{"compound": "IrGe2", "space_group": "C2/m", "method": "DFT (LDA)", "N(E) within ~0.2 eV of E_F [states/eV per atom]": 0.327}
{"compound": "FeCo2Ni", "space_group": "P2/m, no. 10", "method": "DFT-PBEsol", "N(E) within ~0.2 eV of E_F [states/eV per atom]": 0.881, "⟨v_F⟩ [10⁵ m/s]": 2.946, "spin polarization ratio near the Fermi energy [%]": -59.05, "largest atomic spin magnetic moment [μ_B]": 2.527}
{"compound": "Cr5Ni", "space_group": "Cmmm", "method": "rMS-RPBEl", "remark": "doubtful", "N(E) within ~0.2 eV of E_F [states/eV per atom]": 0.534, "spin polarization ratio near the Fermi energy [%]": 33.37, "largest atomic spin magnetic moment [μ_B]": 2.112}
{"compound": "V3Cr2C2N3", "space_group": "R3m, no. 160", "method": "DFT (LDA)", "N(E) within ~0.2 eV of E_F [states/eV per atom]": 0.827, "spin polarization ratio near the Fermi energy [%]": 28.27, "largest atomic spin magnetic moment [μ_B]": 2.243}
{"compound": "Mo5Fe3", "space_group": "Cmmm, no. 65", "method": "TASK", "N(E) within ~0.2 eV of E_F [states/eV per atom]": 0.664, "spin polarization ratio near the Fermi energy [%]": 21.73, "largest atomic spin magnetic moment [μ_B]": 2.862}
{"compound": "PdNi3B2", "space_group": "Fmm2, no. 42", "system": "-2% uniaxial strain along [100]", "method": "BEEF-vdW", "N(E) within ~0.2 eV of E_F [states/eV per atom]": 0.621, "strain-induced change in total energy [meV atom⁻¹]": 2.893, "uniaxial stress (tension positive) [GPa]": -4.479}
{"compound": "VWCN", "space_group": "P3m1", "system": "-1.6% uniaxial strain along [1-100]", "method": "DFT-r2SCAN", "N(E) within ~0.2 eV of E_F [states/eV per atom]": 0.537, "strain-induced change in total energy [meV atom⁻¹]": 3.369, "uniaxial stress (tension positive) [GPa]": -7.013}
{"compound": "Hf2TlN", "space_group": "R3m, no. 160", "method": "TM", "N(E) within ~0.2 eV of E_F [states/eV per atom]": 0.381, "⟨v_F⟩ [10⁵ m/s]": 4.536}
{"compound": "Ta", "space_group": "Pm-3n", "method": "AM05", "N(E) within ~0.2 eV of E_F [states/eV per atom]": 0.959}
{"compound": "In2CoNiBi2", "space_group": "R3m, no. 160", "system": "on the lattice of In2CoNiSb2", "method": "BEEF-vdW", "N(E) within ~0.2 eV of E_F [states/eV per atom]": 0.483}
{"compound": "Ru2Rh2Cu2AlGa", "space_group": "P4mm", "method": "DFT-HSE06", "N(E) within ~0.2 eV of E_F [states/eV per atom]": 0.874}
{"compound": "Au3InSn2", "space_group": "P6/mmm, no. 191", "method": "WC", "N(E) within ~0.2 eV of E_F [states/eV per atom]": 0.451}
{"compound": "YTiF6", "space_group": "Fm-3m", "system": "+0.5% biaxial strain in the (110) plane", "method": "DFT-r2SCAN", "remark": "doubtful: the run may have ended in a false, metastable or unconverged electronic or spin state", "N(E) within ~0.2 eV of E_F [states/eV per atom]": 0.935, "spin polarization ratio near the Fermi energy [%]": 100, "strain-induced change in total energy [meV atom⁻¹]": 0.256, "average in-plane stress (tensile positive) [GPa]": 0.731}
{"compound": "Zn4SnS5", "space_group": "R-3m", "method": "vdW-DF-C09", "N(E) within ~0.2 eV of E_F [states/eV per atom]": 0.112}
{"compound": "Ag7In", "space_group": "Pmmm", "method": "vdW-DF3-opt2", "N(E) within ~0.2 eV of E_F [states/eV per atom]": 0.263}
{"compound": "Pb2Si5C", "space_group": "P3m1, no. 156", "method": "DFT-r2SCAN", "N(E) within ~0.2 eV of E_F [states/eV per atom]": 0.285}
{"compound": "IrCo5Ag2", "space_group": "Amm2, no. 38", "system": "-1% uniaxial strain along [001]", "method": "DFT-r2SCAN", "N(E) within ~0.2 eV of E_F [states/eV per atom]": 0.697, "spin polarization ratio near the Fermi energy [%]": -63.50, "largest atomic spin magnetic moment [μ_B]": 2.098, "strain-induced change in total energy [meV atom⁻¹]": 0.588, "uniaxial stress (tension positive) [GPa]": -1.389}
{"compound": "TiMnTe4", "space_group": "C2/m, no. 12", "method": "MS1", "N(E) within ~0.2 eV of E_F [states/eV per atom]": 0.392, "spin polarization ratio near the Fermi energy [%]": 57.74, "largest atomic spin magnetic moment [μ_B]": 3.575}
{"compound": "URuSn5", "space_group": "P4/mmm, no. 123", "method": "HSEsol", "N(E) within ~0.2 eV of E_F [states/eV per atom]": 0.442, "spin polarization ratio near the Fermi energy [%]": 25.84, "largest atomic spin magnetic moment [μ_B]": 2.248}
{"compound": "PuGa2", "space_group": "P6/mmm, no. 191", "method": "rMS-RPBEl", "N(E) within ~0.2 eV of E_F [states/eV per atom]": 1.677, "⟨v_F⟩ [10⁵ m/s]": 1.611, "spin polarization ratio near the Fermi energy [%]": 66.49, "largest atomic spin magnetic moment [μ_B]": 5.344}
{"compound": "Ba2ScBiN6", "space_group": "P4/mmm, no. 123", "system": "+0.8% uniaxial strain along [110]", "method": "AM05", "N(E) within ~0.2 eV of E_F [states/eV per atom]": 1.062}
{"compound": "Zr2CoNiBi2", "space_group": "P-4m2, no. 115", "method": "DFT-PBEsol", "N(E) within ~0.2 eV of E_F [states/eV per atom]": 0.484, "G_H [GPa]": 61.71, "VRH-averaged elastic modulus E [GPa]": 159.2, "elastic constant C11 [GPa]": 203.3, "elastic constant C12 [GPa]": 104.0, "elastic constant C13 [GPa]": 71.72}
{"compound": "TaTi2Se4Te2", "space_group": "P3m1, no. 156", "system": "on the lattice of TaMo2Se4Te2", "method": "r2SCAN+D3(BJ)", "N(E) within ~0.2 eV of E_F [states/eV per atom]": 0.706}
{"compound": "PdCoO2 delafossite", "system": "+1.5% shear strain between [1-100] and [0001]", "method": "DFT-r2SCAN", "N(E) within ~0.2 eV of E_F [states/eV per atom]": 0.123, "strain-induced change in total energy [meV atom⁻¹]": 0.441, "tangential stress [GPa]": 0.921}
{"compound": "ZrMoNi2Ge4", "space_group": "P4mm", "method": "BEEF-vdW", "N(E) within ~0.2 eV of E_F [states/eV per atom]": 0.673, "spin polarization ratio near the Fermi energy [%]": -14.44, "largest atomic spin magnetic moment [μ_B]": 0.149}
{"compound": "PtCoCu6", "space_group": "P4/mmm, no. 123", "system": "+2.4% biaxial strain in the (001) plane", "method": "DFT (LDA)", "N(E) within ~0.2 eV of E_F [states/eV per atom]": 0.770, "spin polarization ratio near the Fermi energy [%]": -57.31, "largest atomic spin magnetic moment [μ_B]": 1.302}
{"compound": "Ti4NiAg", "space_group": "P4/mmm, no. 123", "system": "+1% biaxial strain in the (110) plane", "method": "DFT (LDA)", "N(E) within ~0.2 eV of E_F [states/eV per atom]": 0.736}
{"compound": "Au6In2Ge", "space_group": "C2/m, no. 12", "system": "on the lattice of Au6In2Ag", "method": "DFT-r2SCAN", "N(E) within ~0.2 eV of E_F [states/eV per atom]": 0.356}
{"compound": "Y3Co2Sn3", "space_group": "C2/m, no. 12", "system": "-0.75% biaxial strain in the (001) plane", "method": "DFT-r2SCAN", "N(E) within ~0.2 eV of E_F [states/eV per atom]": 0.597, "strain-induced change in total energy [meV atom⁻¹]": 1.443, "average in-plane stress (tensile positive) [GPa]": -1.315}
{"compound": "Mg2Sc6O", "space_group": "Fm-3m", "system": "-2.4% biaxial strain in the (001) plane", "method": "DFT-PBEsol", "N(E) within ~0.2 eV of E_F [states/eV per atom]": 1.120, "strain-induced change in total energy [meV atom⁻¹]": 9.138, "average in-plane stress (tensile positive) [GPa]": -2.933}
{"compound": "LaNiAs2", "space_group": "P4/nmm", "system": "+2% biaxial strain in the (001) plane", "method": "r2SCAN+SOC", "N(E) within ~0.2 eV of E_F [states/eV per atom]": 0.653}
{"compound": "TiGe2", "space_group": "I4/mmm, no. 139", "method": "DFT-r2SCAN", "N(E) within ~0.2 eV of E_F [states/eV per atom]": 0.860, "⟨v_F⟩ [10⁵ m/s]": 4.626}